Simulation summary

When NiPt4Y (Cmmm) is calculated with r²SCAN (remark: doubtful: it includes the strain energy of another functional's geometry), the formation energy is -0.73 eV per atom.
We ran PBE+D3(BJ) on CdHg3Mg2Te6 (C2) (remark: doubtful: it includes the strain energy of another functional's geometry) and found that its formation energy is -0.38 eV per atom.
We ran GGA-PBEsol on Na2NbO6Ta (R3) and found that its formation energy is -2.67 eV per atom.
When Ge2Mn6SiSn3Y (P-6m2) is calculated with GGA-PBEsol (remark: doubtful: it includes the strain energy of another functional's geometry), the formation energy is -0.28 eV per atom.
When LiSbTe2 (P-421m) is calculated with rev-vdW-DF2 (remark: doubtful: it includes the strain energy of another functional's geometry), the formation energy is -0.40 eV per atom.
When CoO5Zn4 (Immm) is calculated with GGA-PBE, the formation energy is -1.13 eV per atom.
We ran PET-OMAD-S (machine-learned potential) on Ge2MoSi4W2 (Fmm2) and found that its formation energy is -0.34 eV per atom.
When Hf5N5O2 (C2/m) is calculated with LDA (remark: doubtful: it includes the strain energy of another functional's geometry), the formation energy is -2.51 eV per atom.
We ran GGA-PBE on In2Sb2Se3Te3 (Imm2) (remark: doubtful: it includes the strain energy of another functional's geometry) and found that its formation energy is -0.15 eV per atom.
When scheelite-type rubidium pertechnetate (I41/a) is calculated with WC (remark: doubtful: it includes the strain energy of another functional's geometry), the formation energy is -1.73 eV per atom.
When Fe2NiRu (P4/mmm) is calculated with MACE-MPA-0 (machine-learned potential), the formation energy is 0.12 eV per atom.
When AsIn3PSb (Cm) is calculated with PET-MAD-S 1.6 (machine-learned potential), the formation energy is -0.31 eV per atom.
We ran LDA on Al4CuRu (I422) (remark: doubtful: it includes the strain energy of another functional's geometry) and found that its formation energy is -0.32 eV per atom.
We ran MACE-MPA-0 (machine-learned potential) on Re2S7SeW2 (Pm) (remark: doubtful: it includes the strain energy of another functional's geometry) and found that its formation energy is -0.55 eV per atom.
When a 2D sheet of ordered InI0.625Cl0.375 is calculated with PET-OMat-S (machine-learned potential), the formation energy is -0.69 eV per atom.
We ran optB88-vdW on ordered Ga0.8Al0.2As (Imm2) and found that its formation energy is -0.39 eV per atom.
When a 2D sheet of ordered W0.5Mo0.5Te2 (Pm) (1-layer slab) is calculated with GGA-PBE (remark: doubtful: it includes the strain energy of another functional's geometry), the formation energy is -0.18 eV per atom.
We ran PET-OMat-S (machine-learned potential) on a 2D sheet of BiSb3Se2Te4 (Cm) (1-layer slab) (remark: doubtful: it includes the strain energy of another functional's geometry) and found that its formation energy is -0.21 eV per atom.
When Bi2Ni3Sn2 (C2/m) is calculated with GGA-PBEsol, the formation energy is -0.13 eV per atom.
When MoO10V2W (P-4) is calculated with GGA-PBEsol, the formation energy is -2.20 eV per atom.
We ran GGA-PBE on CSi5 (Imm2) (remark: doubtful: it includes the strain energy of another functional's geometry) and found that its formation energy is 0.13 eV per atom.
When a 2D sheet of CTe2Ti2 (I4/mmm) (1-layer slab) is calculated with r2SCAN+rVV10, the formation energy is -0.51 eV per atom.
When Ag3Pt (Pm-3m) is calculated with r²SCAN (remark: doubtful: it includes the strain energy of another functional's geometry), the formation energy is -0.02 eV per atom.
We ran r²SCAN on Hg2MgS4Zn (Pmm2) (remark: doubtful: it includes the strain energy of another functional's geometry) and found that its formation energy is -0.78 eV per atom.
We ran r²SCAN on In2N6ScY3 (Pmmm) (remark: doubtful: it includes the strain energy of another functional's geometry) and found that its formation energy is -1.31 eV per atom.
When S2Se2SnTi (Pm) is calculated with PET-OMAD-S (machine-learned potential) (remark: doubtful: it includes the strain energy of another functional's geometry), the formation energy is -0.76 eV per atom.
When SnPbSi3Ge5 (P1) is calculated with r2SCAN+rVV10 (remark: doubtful: it includes the strain energy of another functional's geometry), the formation energy is 0.09 eV per atom.
When ordered SnS1.5Se0.5 (P21/m) is calculated with SevenNet-0+D3(BJ) (machine-learned potential), the formation energy is -0.50 eV per atom.
We ran BLYP on hafnium nitride (HfN) (P63/mmc) (remark: doubtful: it includes the strain energy of another functional's geometry) and found that its formation energy is -1.58 eV per atom. Measurements on HfN (cubic, Fm-3m) find a formation enthalpy of -88.24 kcal/mol.
We ran RPBE on PdPtSi2 (Pmc21) (remark: doubtful: it includes the strain energy of another functional's geometry) and found that its formation energy is -0.50 eV per atom.
We ran SCAN on ClINi (R3m) (remark: doubtful: it includes the strain energy of another functional's geometry) and found that its formation energy is -0.79 eV per atom.
We ran PET-OMat-S+D3(BJ) (machine-learned potential) on a 2D sheet of ordered GaTe0.5Se0.5 (P3m1) (1-layer slab) and found that its formation energy is -0.34 eV per atom.